BaGeSiS₄ [P2₁/m] (for T = 300 K) was studied in r2SCAN+rVV10, where its median group velocity of heat-carrying phonons along the direction of lowest thermal conductivity equals 1.6 km/s and its median relaxation time τ of the heat carriers in the most thermally resistive direction equals 19 ps.

Within r2SCAN+rVV10, Ba₂ScGaS₅ [Cmc2₁] (for T = 300 K) is found to have a median group velocity of heat-carrying phonons along the direction of lowest thermal conductivity of 1.7 km/s and a median relaxation time τ of the heat carriers in the most thermally resistive direction of 25 ps.

Within r2SCAN+rVV10, CsAgUTe₃ [Cmcm] (for T = 300 K) is found to have a κ-weighted median phonon group velocity for transport along the most conductive direction of 0.99 km/s and a τ_median of heat carriers along the axis of largest κ of 15 ps.

CmHCl₂ [R3m] (for T = 600 K) was studied in r2SCAN+rVV10, where its κ-weighted median phonon group velocity for transport along the most conductive direction equals 2.0 km/s and its τ_median of heat carriers along the axis of largest κ equals 6.4 ps.

BaSrMgSbP [Cmc2₁] (for T = 600 K) was studied in r2SCAN+rVV10, where its κ-weighted median phonon group velocity for transport along the most conductive direction equals 1.7 km/s and its τ_median of heat carriers along the axis of largest κ equals 6.1 ps.

Within r2SCAN, SrSbO2F [P21/m] (at 300 K) is found to have a κ-weighted median phonon group velocity for transport along the most conductive direction of 2.1 km/s and a τ_median of heat carriers along the axis of largest κ of 3.4 ps.

Within r2SCAN+rVV10, V₂O₅ (vanadium pentoxide) [Pnma] (for T = 300 K) is found to have a median group velocity of heat-carrying phonons along the direction of lowest thermal conductivity of 1.8 km/s and a median relaxation time τ of the heat carriers in the most thermally resistive direction of 13 ps.

Within r2SCAN, Mg₂GaO₂(BO₃) [Pbam] (for T = 600 K) is found to have a median group velocity of heat-carrying phonons along the direction of lowest thermal conductivity of 3.4 km/s and a median relaxation time τ of the heat carriers in the most thermally resistive direction of 4.4 ps.

Within r2SCAN, MgSn(AsO₄)₂ [C2/m] (for T = 300 K) is found to have a κ-weighted median phonon group velocity for transport along the most conductive direction of 2.3 km/s and a τ_median of heat carriers along the axis of largest κ of 8.9 ps.

Bi₄MgTe₇ [P3̄m1] (for T = 300 K) was studied in r2SCAN+rVV10, where its κ-weighted median phonon group velocity for transport along the most conductive direction equals 0.97 km/s and its τ_median of heat carriers along the axis of largest κ equals 16 ps.

alpha-samarium(III) sulfide (for T = 300 K) was studied in r2SCAN, where its median group velocity of heat-carrying phonons along the direction of lowest thermal conductivity equals 1.9 km/s and its median relaxation time τ of the heat carriers in the most thermally resistive direction equals 12 ps.

Within r2SCAN, CuPdTeO₆ [C2/c] (for T = 300 K) is found to have a κ-weighted median phonon group velocity for transport along the most conductive direction of 2.6 km/s and a τ_median of heat carriers along the axis of largest κ of 13 ps.

Within r2SCAN, La₃UO₆Cl₃ [P6₃/m] (for T = 300 K) is found to have a κ-weighted median phonon group velocity for transport along the most conductive direction of 1.8 km/s and a τ_median of heat carriers along the axis of largest κ of 4.8 ps.

K₂LiAlP₂ [Ibam] (for T = 300 K) was studied in r2SCAN, where its κ-weighted median phonon group velocity for transport along the most conductive direction equals 2.5 km/s and its τ_median of heat carriers along the axis of largest κ equals 6.8 ps.

Within r2SCAN+rVV10, ordered W₀.₅Mo₀.₅Se₁.₅S₀.₅ [P6̄m2] (for T = 600 K) is found to have a median group velocity of heat-carrying phonons along the direction of lowest thermal conductivity of 1.4 km/s and a median relaxation time τ of the heat carriers in the most thermally resistive direction of 72 ps.

Cu2MoS4 [P-42m] (at 300 K) was studied in r2SCAN+rVV10, where its median group velocity of heat-carrying phonons along the direction of lowest thermal conductivity equals 1.3 km/s and its median relaxation time τ of the heat carriers in the most thermally resistive direction equals 34 ps.